crystal & symmetry & case & functional & remark & result \\
\hline
PdIrGeSi & No. 6 & - & PET-OMat-S (machine-learned potential) & - & formation energy -0.51 eV/atom \\
PbAgCoFe & No. 216 & - & DFT-PBE & - & net magnetic moment μ 1.08 μ_B/atom \\
HfZr2CrN4 & C2/m & on the lattice of HfZr2TiN4 & DFT (r2SCAN) & - & average nearest-neighbor distance ⟨d_NN⟩ 2.196 Å; avg. NN distance at the Cr site (6 neighbors) 2.171 Å \\
CoPS₄ & - & atomically thin sheet & DFT-PBEsol & - & average nearest-neighbor distance ⟨d_NN⟩ 2.094 Å; vertical height h between the lowest and highest atoms 3.260 Å; cell length a 6.876 Å; b 10.72 Å; avg. NN distance at the Co site (6 neighbors) 2.264 Å \\
NbVO₄ & No. 51 & [010] axis strained uniaxially by -3% & DFT-PBE & - & cell length a 6.104 Å; b 3.853 Å; c 9.071 Å; volumetric mass density 3.236 g/cc; average nearest-neighbor distance ⟨d_NN⟩ 1.885 Å; shortest V–neighbor distance in the first coordination shell 1.785 Å \\
Al2AsSb & R3m & - & PET-OMat-S (machine-learned potential) & - & shear modulus (VRH average) 32.03 GPa; polycrystalline Young's modulus (Hill) 80.85 GPa; elastic stiffness constant C11 103.7 GPa; elastic stiffness constant C12 34.56 GPa; elastic stiffness constant C13 29.88 GPa; elastic stiffness constant C33 114.4 GPa \\
PbMgO₂ & No. 99 & - & r2SCAN+rVV10 & - & elastic stiffness constant C33 11.52 GPa; elastic stiffness constant C44 2.28 GPa \\
FeSr₃TeO₇ & No. 107 & - & DFT-PBE & doubtful & electronic DOS in a window of about ±0.4 eV centered on the Fermi energy 0.204 states/eV per atom; near-E_F spin polarization -39.17 % \\